Calculated properties

| crystal | case | theory | remark | log10 of the uptake rate on Cu(111) over that on HfO2 (150 °C) |
|---|---|---|---|---|
| pristine Cu(111) compared to a-HfO2 with a surface OH density of 6.7 per nm² | initial uptake of (cyclopentadienyl)tris(dimethylamido)hafnium after the inhibitor methanesulfonic acid (100 Pa; a layer with a one-molecule gap in each cell wherever it stays), under 10 Pa of precursor | transition-state theory on rev-vdW-DF2//r2SCAN+rVV10 (no better than guessing on published processes) | this method missed its lab check on sticking probabilities; first steps on ideal surfaces, not a film's selectivity; one patch of a glass that a learned potential made; this approach missed its lab check on selectivity; uptake on Cu(111) is rough; uptake on HfO2 may be too low | 16.9 |